Computed values

According to HISS, oxygen-vacancy–fluorine complex near the interface of an amorphous Al2O3 film on amorphous InGaZn4O7 (d_int = 6.4 Å (in a-InGaZn4O7, from interface #1)) (remark: one site in one model; shallow levels aren't counted) has an equilibrium charge state over the entire bandgap of amorphous InGaZn4O7 of 1 e.
At the hybrid DFT (HSE06) level, Al on Zn's site with added H near the interface of amorphous HfO2 on amorphous InGaZn4O7 (6.8 Å into the amorphous InGaZn4O7 from interface 1) (remark: one site in one model; shallow levels aren't counted) shows an equilibrium charge state over the entire bandgap of amorphous InGaZn4O7 of 2 e.